Simulation summary

β-Si3N4(0001) with 6.0 OH/nm² and 6.0 NH/nm², reaction O-H* + Hf(NMe2)4 → O-Hf(NMe2)3* + HNMe2 (Hf(NMe2)4 = tetrakis(dimethylamido)hafnium) at a full inhibitor layer of bis(dimethylamino)dimethylsilane (bound by SiMe2(NMe2)2 + H* → SiC4H12N* + C2H7N; 2.0 per nm²), less one molecule per cell,, 1.50 nm² cell, gas at 10 Pa
functional: transition-state theory on optB88-vdW//r2SCAN+rVV10
remark: not checked against measurements; an unconfirmed saddle; the separated products may be too high; the slab has a lower form; with estimated vibrations
log10 of the net rate per site in s⁻¹ at 150 °C, for this reaction in the absence of competing ones: 4.1
log10 of the net rate per site in s⁻¹ at 250 °C, for this reaction in the absence of competing ones: 4.1
log10 of the net rate per site in s⁻¹ at 350 °C, for this reaction in the absence of competing ones: 4.0

amorphous Al2O3 with 7.2 OH/nm², reaction Mo(CO)6 → Mo(CO)5* + CO at a full inhibitor layer of trichloro(propyl)silane (bound by Si(nPr)Cl3 + H* → SiC3H7Cl2* + HCl; 2.7 per nm²), 1.11 nm² cell, gas at 10 Pa
functional: transition-state theory on ωB97M-V//r2SCAN+rVV10
remark: not checked against measurements; a higher saddle may lie on the way; one patch of a glass that a learned potential made; the slab has a lower form; with estimated vibrations
log10 of the net rate per site in s⁻¹ at 150 °C, for this reaction in the absence of competing ones: -33.4
log10 of the net rate per site in s⁻¹ at 250 °C, for this reaction in the absence of competing ones: -27.1
log10 of the net rate per site in s⁻¹ at 350 °C, for this reaction in the absence of competing ones: -22.7

methylated a-SiO2 (SiOCH model) with 2.8 Si-CH3 and 1.4 OH per nm², reaction O-[C10H23Si]* + Ru(EtCp)2 → O-Ru(EtCp)* + [C10H23Si]EtCp (Ru(EtCp)2 = bis(ethylcyclopentadienyl)ruthenium) at a full inhibitor layer of (dimethylamino)dimethyl(octyl)silane (bound by SiMe2(nOct)(NMe2) + H* → SiC10H23* + C2H7N; 0.7 per nm²), 1.45 nm² cell, gas at 10 Pa
functional: transition-state theory on ωB97M-V//r2SCAN+rVV10
remark: not checked against measurements; a higher saddle may lie on the way; from a constrained structure, not a true saddle; one patch of a glass that a learned potential made; the slab may have a lower form; with estimated vibrations
log10 of the net rate per site in s⁻¹ at 150 °C, for this reaction in the absence of competing ones: -42.6
log10 of the net rate per site in s⁻¹ at 250 °C, for this reaction in the absence of competing ones: -33.5
log10 of the net rate per site in s⁻¹ at 350 °C, for this reaction in the absence of competing ones: -27.5

clean tungsten (110) surface, reaction WCl5 → WCl4* + Cl* at a full inhibitor layer of aniline (bound by aniline → C6H6N* + ½ H2; 2.0 per nm²), 1.48 nm² cell, gas at 10 Pa
functional: transition-state theory on r2SCAN+rVV10
remark: not checked against measurements; from a constrained structure, not a true saddle; the inhibitors move aside, over an unknown barrier; the product can fall back, so it assumes a further step that takes 1 s; with estimated vibrations
log10 of the net rate per site in s⁻¹ at 250 °C, for this reaction in the absence of competing ones: 2.8
log10 of the net rate per site in s⁻¹ at 400 °C, for this reaction in the absence of competing ones: 2.2
log10 of the net rate per site in s⁻¹ at 550 °C, for this reaction in the absence of competing ones: 1.8

amorphous HfO2 with 6.7 OH/nm², reaction O-H* + HfCp(NMe2)3 → O-Hf(C5H5)(NMe2)2* + HNMe2 (HfCp(NMe2)3 = (cyclopentadienyl)tris(dimethylamido)hafnium) at a full inhibitor layer of pivalic acid (bound by tBuCOOH + OH* → C5H9O2* + H2O; 3.3 per nm²), less one molecule per cell,, 1.19 nm² cell, gas at 10 Pa
functional: transition-state theory on optB88-vdW//r2SCAN+rVV10
remark: not checked against measurements; one patch of a glass that a learned potential made; with estimated vibrations
log10 of the net rate per site in s⁻¹ at 150 °C, for this reaction in the absence of competing ones: -20.6
log10 of the net rate per site in s⁻¹ at 250 °C, for this reaction in the absence of competing ones: -17.6
log10 of the net rate per site in s⁻¹ at 350 °C, for this reaction in the absence of competing ones: -15.9

clean ruthenium (0001) surface, reaction C6H13S* + H2O → HexSH + OH* at a full inhibitor layer of hexanethiol (bound by HexSH → C6H13S* + ½ H2; 5.7 per nm²), 1.57 nm² cell, gas at 10 Pa
functional: transition-state theory on optB88-vdW//r2SCAN+rVV10
remark: r2SCAN+rVV10 missed its lab check on layers' densities and losses; a higher saddle may lie on the way; the loss may only thin the layer
log10 of the net rate per site in s⁻¹ at 150 °C, for this reaction in the absence of competing ones: -24.0
log10 of the net rate per site in s⁻¹ at 250 °C, for this reaction in the absence of competing ones: -18.0
log10 of the net rate per site in s⁻¹ at 350 °C, for this reaction in the absence of competing ones: -14.0
log10 of the net rate per site in s⁻¹ at 450 °C, for this reaction in the absence of competing ones: -11.1